DFT results

| Crystal | Symmetry | Functional | Result |
|---|---|---|---|
| SrAg8In4 | I4/mmm | DFT-r2SCAN | imaginary part of the interband dielectric function at 3 eV 6.7; imaginary part of the interband dielectric function at 5 eV 4.2 |
| rhombohedral AuGaSn2 | R3m | DFT-r2SCAN | imaginary part of the interband dielectric function at 0.5 eV 68; imaginary part of the interband dielectric function at 0.75 eV 66; imaginary part of the interband dielectric function at 1 eV 73; imaginary part of the interband dielectric function at 1.25 eV 46; imaginary part of the interband dielectric function at 1.5 eV 28; imaginary part of the interband dielectric function at 2 eV 19 |
| monoclinic Ag2Au4Ga | C2/m | DFT-r2SCAN | imaginary part of the interband dielectric function at 3 eV 6.4; imaginary part of the interband dielectric function at 5 eV 5.0 |
| tetragonal BaGeRuZn2 | P4/mmm | DFT-r2SCAN | imaginary part of the interband dielectric function at 0.5 eV 0.39; imaginary part of the interband dielectric function at 0.75 eV 0.83; imaginary part of the interband dielectric function at 1 eV 2.3; imaginary part of the interband dielectric function at 1.25 eV 4.1; imaginary part of the interband dielectric function at 1.5 eV 5.4; imaginary part of the interband dielectric function at 2 eV 12 |
| orthorhombic InPdZn2 | Cmcm | DFT-r2SCAN | imaginary part of the interband dielectric function at 0.5 eV 93; imaginary part of the interband dielectric function at 0.75 eV 50; imaginary part of the interband dielectric function at 1 eV 34; imaginary part of the interband dielectric function at 1.25 eV 25; imaginary part of the interband dielectric function at 1.5 eV 20; imaginary part of the interband dielectric function at 2 eV 17 |
| 1T-MnSe2 | P-3m1 | r2SCAN+rVV10 | imaginary part of the interband dielectric function at 3 eV 11; imaginary part of the interband dielectric function at 5 eV 5.9 |
| monoclinic AgAl4Zn | C2/m | DFT-r2SCAN | imaginary part of the interband dielectric function at 0.5 eV 118; imaginary part of the interband dielectric function at 0.75 eV 65; imaginary part of the interband dielectric function at 1 eV 47; imaginary part of the interband dielectric function at 1.25 eV 45; imaginary part of the interband dielectric function at 1.5 eV 39; imaginary part of the interband dielectric function at 2 eV 29 |
| Sc6Ni5Pd | Cmmm | DFT-r2SCAN | imaginary part of the interband dielectric function at 3 eV 11; imaginary part of the interband dielectric function at 5 eV 10 |
| tetragonal CaNPt | P42/mmc | DFT-r2SCAN | imaginary part of the interband dielectric function at 3 eV 5.1; imaginary part of the interband dielectric function at 5 eV 3.3 |
| tetragonal Ir4RhW5 | P4/mmm | DFT-r2SCAN | imaginary part of the interband dielectric function at 0.5 eV 14; imaginary part of the interband dielectric function at 0.75 eV 14; imaginary part of the interband dielectric function at 1 eV 24; imaginary part of the interband dielectric function at 1.25 eV 26; imaginary part of the interband dielectric function at 1.5 eV 30; imaginary part of the interband dielectric function at 2 eV 31 |
| tetragonal Au3Ge4PdY2 | P-4m2 | DFT-r2SCAN | imaginary part of the interband dielectric function at 3 eV 11; imaginary part of the interband dielectric function at 5 eV 8.1 |
| orthorhombic B3HfTi | Cmcm | DFT-r2SCAN | imaginary part of the interband dielectric function at 0.5 eV 25; imaginary part of the interband dielectric function at 0.75 eV 28; imaginary part of the interband dielectric function at 1 eV 26; imaginary part of the interband dielectric function at 1.25 eV 20; imaginary part of the interband dielectric function at 1.5 eV 19; imaginary part of the interband dielectric function at 2 eV 18 |
| cubic AuCuPdZn | F-43m | DFT-r2SCAN | imaginary part of the interband dielectric function at 0.5 eV 23; imaginary part of the interband dielectric function at 0.75 eV 6.8; imaginary part of the interband dielectric function at 1 eV 3.4; imaginary part of the interband dielectric function at 1.25 eV 2.4; imaginary part of the interband dielectric function at 1.5 eV 2.7; imaginary part of the interband dielectric function at 2 eV 7.9 |
| orthorhombic Au7Ca3Si4 | Imm2 | DFT-r2SCAN | imaginary part of the interband dielectric function at 3 eV 15; imaginary part of the interband dielectric function at 5 eV 5.6 |
| tetragonal Cu2PdSe4Sn | I-42m | DFT-r2SCAN | imaginary part of the interband dielectric function at 3 eV 3.8; imaginary part of the interband dielectric function at 5 eV 7.4 |
| monoclinic Ca4Ge5Si2 | P2/m | DFT-r2SCAN | imaginary part of the interband dielectric function at 0.5 eV 44; imaginary part of the interband dielectric function at 0.75 eV 34; imaginary part of the interband dielectric function at 1 eV 28; imaginary part of the interband dielectric function at 1.25 eV 24; imaginary part of the interband dielectric function at 1.5 eV 22; imaginary part of the interband dielectric function at 2 eV 18 |
| hcp europium | - | DFT-r2SCAN | imaginary part of the interband dielectric function at 0.5 eV 25; imaginary part of the interband dielectric function at 0.75 eV 26; imaginary part of the interband dielectric function at 1 eV 22; imaginary part of the interband dielectric function at 1.25 eV 20; imaginary part of the interband dielectric function at 1.5 eV 21; imaginary part of the interband dielectric function at 2 eV 13 |
| orthorhombic Au2CaSb | Pmmm | DFT-r2SCAN | imaginary part of the interband dielectric function at 0.5 eV 27; imaginary part of the interband dielectric function at 0.75 eV 15; imaginary part of the interband dielectric function at 1 eV 13; imaginary part of the interband dielectric function at 1.25 eV 14; imaginary part of the interband dielectric function at 1.5 eV 18; imaginary part of the interband dielectric function at 2 eV 17 |
| hexagonal Nd3Sb5Ti | P63/mcm | r2SCAN+rVV10 | imaginary part of the interband dielectric function at 3 eV 16; imaginary part of the interband dielectric function at 5 eV 11 |
| Sr2Ca2Ga3 | C2/m | DFT-r2SCAN | imaginary part of the interband dielectric function at 3 eV 5.7; imaginary part of the interband dielectric function at 5 eV 3.4 |
| monoclinic Au8GeSb2 | C2/m | DFT-r2SCAN | imaginary part of the interband dielectric function at 0.5 eV 140; imaginary part of the interband dielectric function at 0.75 eV 99; imaginary part of the interband dielectric function at 1 eV 68; imaginary part of the interband dielectric function at 1.25 eV 49; imaginary part of the interband dielectric function at 1.5 eV 33; imaginary part of the interband dielectric function at 2 eV 20 |
| tetragonal Pd5Sc4Ti | P4/mmm | DFT-r2SCAN | imaginary part of the interband dielectric function at 0.5 eV 63; imaginary part of the interband dielectric function at 0.75 eV 22; imaginary part of the interband dielectric function at 1 eV 21; imaginary part of the interband dielectric function at 1.25 eV 12; imaginary part of the interband dielectric function at 1.5 eV 8.8; imaginary part of the interband dielectric function at 2 eV 5.4 |
| Mg3Pd3Au2 | Pmmm | DFT-r2SCAN | imaginary part of the interband dielectric function at 3 eV 8.4; imaginary part of the interband dielectric function at 5 eV 4.9 |
| tetragonal N4TaTi4 | I4/m | DFT-r2SCAN | imaginary part of the interband dielectric function at 0.5 eV 61; imaginary part of the interband dielectric function at 0.75 eV 57; imaginary part of the interband dielectric function at 1 eV 41; imaginary part of the interband dielectric function at 1.25 eV 36; imaginary part of the interband dielectric function at 1.5 eV 31; imaginary part of the interband dielectric function at 2 eV 27 |